Computed values

Cd<sub>2</sub>HF<sub>3</sub> (Pn-3m, cubic) by PET-MAD-S 1.6 (machine-learned potential) (remark: doubtful: the cell and its end members may not have kept one structure) => enthalpy of mixing ΔH<sub>mix</sub> from the Fm-3m end members CdF<sub>2</sub> and CdH<sub>2</sub> 30.32 meV/atom